First-principles data

Li2TeI6 (R-3), sheet, 2 layers; HSE06+D3; cleavage energy: 0.14 J m⁻²